| formula | symmetry | case | method | mean ε_trans [%] |
|---|---|---|---|---|
| Fe3Co2Pd2 | #160 | under uniaxial strain of -1.2% in the [0001] direction | DFT-LDA | 0.401 |
| TaNb4CrN6 | P3m1 | +0.8% uniaxial strain along [11-20] | r2SCAN meta-GGA | -0.163 |